First-principles data

Calculations on CeI6Sc (P-31m) with r²SCAN+rVV10 yield a Ce atomic magnetic moment μ(Ce) of 1.03 Bohr magnetons.
With r²SCAN+rVV10, we obtain for AcH2I (P-3m1) a mean Bader atomic volume of actinium of 24.1 Å3, a mean Bader atomic volume of hydrogen of 10.4 Å3 and a mean Bader atomic volume of iodine of 46.7 Å3.